{"formula": "PtV₃Zr₂", "sg": "P6₃/mmc", "case": "(101̄0)-oriented surface, 4.4 Å film", "xc": "WC", "density of states within about 0.2 eV of the Fermi energy [states/eV per atom]": 1.635}
{"formula": "Cu₃NiPt₂", "sg": "I4₁/amd", "case": "(001)-oriented surface, 5.5 Å film", "xc": "r²SCAN+rVV10", "remark": "doubtful: the cells may be in different spin or electronic states, so their differences needn't come from the stated change", "density of states within about 0.2 eV of the Fermi energy [states/eV per atom]": 0.707}
{"formula": "InZnSr₃", "sg": "Cmcm", "case": "(001)-oriented surface, 11.3 Å film", "xc": "GGA-PBEsol", "density of states within about 0.2 eV of the Fermi energy [states/eV per atom]": 0.638}
{"formula": "AgPd₂Sc₄", "sg": "R3̄m", "case": "(0001)-oriented surface, 22.2 Å film", "xc": "MGGAC", "density of states within about 0.2 eV of the Fermi energy [states/eV per atom]": 0.841}
{"formula": "MoRh3Zn2", "sg": "P4/mmm", "case": "(101) surface, 8.2 Å film", "xc": "GGA-PBEsol", "density of states within about 0.2 eV of the Fermi energy [states/eV per atom]": 0.780}
{"formula": "Y2CuAs2", "sg": "P63/mmc", "case": "(11-20) surface, 4.1 Å film", "xc": "SOGGA", "density of states within about 0.2 eV of the Fermi energy [states/eV per atom]": 0.645}
{"formula": "Zn₃AuCa", "sg": "Cmcm", "xc": "vdW-DF3-opt2", "density of states within about 0.2 eV of the Fermi energy [states/eV per atom]": 0.433}
{"formula": "Zn₃La₂Ba", "sg": "P4/mmm", "case": "(110)-oriented surface, 8.0 Å film", "xc": "r²SCAN", "density of states within about 0.2 eV of the Fermi energy [states/eV per atom]": 0.928}
{"formula": "Al₅Ni₄Ta", "sg": "P4/mmm", "case": "(110)-oriented surface, 6.0 Å film", "xc": "GGA-PBEsol", "remark": "doubtful", "density of states within about 0.2 eV of the Fermi energy [states/eV per atom]": 0.592}
{"formula": "ScY₄As₅", "sg": "I4/m", "case": "(100)-oriented surface, 9.0 Å film", "xc": "LDA", "density of states within about 0.2 eV of the Fermi energy [states/eV per atom]": 0.064}
{"formula": "Pd₂Sr₂Ba", "sg": "Cmc2₁", "case": "(100)-oriented surface, 6.7 Å film", "xc": "r²SCAN", "density of states within about 0.2 eV of the Fermi energy [states/eV per atom]": 0.710}
{"formula": "GeSiC", "sg": "I4̄m2", "case": "(100)-oriented surface, 10.0 Å film", "xc": "r²SCAN", "density of states within about 0.2 eV of the Fermi energy [states/eV per atom]": 0.169}
{"formula": "MoNb₅", "sg": "P4/mmm", "case": "(110)-oriented surface, 6.9 Å film", "xc": "r²SCAN+SOC", "density of states within about 0.2 eV of the Fermi energy [states/eV per atom]": 1.045}
{"formula": "Pd₂IrTe₆", "sg": "P3̄1m", "case": "(101̄0)-oriented surface, 18.5 Å film", "xc": "r²SCAN", "density of states within about 0.2 eV of the Fermi energy [states/eV per atom]": 0.445}
{"formula": "Al₂GaCa₂", "sg": "C2/m", "case": "(010)-oriented surface, 8.9 Å film", "xc": "GGA-PBEsol", "density of states within about 0.2 eV of the Fermi energy [states/eV per atom]": 0.634}
{"formula": "CrWN2", "sg": "R3m", "case": "(11-20) surface, 7.1 Å film", "xc": "HSE", "remark": "not the ground state", "density of states within about 0.2 eV of the Fermi energy [states/eV per atom]": 0.200, "spin polarization near the Fermi level [%]": -30.54, "maximum local spin moment [Bohr magnetons]": 3.326}